Simulation summary

lithium superoxide (LiO₂) in Pbca / r2SCAN / elastic constant (C11) 95.4 GPa / elastic constant (C12) 13.0 GPa / elastic constant (C13) 46.9 GPa / elastic constant (C22) 133 GPa / elastic constant (C23) 32.6 GPa / elastic constant (C33) 107 GPa
Sr2Y2Sn2O in I4/mmm / r2SCAN / elastic constant (C11) 114 GPa / elastic constant (C12) 42.4 GPa / elastic constant (C13) 24.1 GPa / elastic constant (C33) 85.4 GPa / elastic constant (C44) 30.8 GPa / elastic constant (C66) 59.8 GPa
BiFeSbO₆ in P3̄ / r2SCAN+U / elastic constant (C15) 18.7 GPa
C₃H₆N₂O in I4₁/a / r2SCAN+rVV10 / elastic constant (C11) 48.9 GPa / elastic constant (C12) 6.1 GPa / elastic constant (C13) 4.2 GPa / elastic constant (C33) 55.6 GPa / elastic constant (C44) 7.3 GPa / elastic constant (C66) -0.4 GPa